| Compound | Symmetry | System | Theory | CTE anisotropy Δα (max − min over a, b and c) between 300 K and 800 K, from MD using a universal MLIP [ppm/K] |
|---|---|---|---|---|
| orthorhombic SrPtIn4 | #63 | temperature: 800 | PET-MAD | 2.5 |
| orthorhombic NiPdTe | #62 | temperature: 800 | PET-MAD | 17.7 |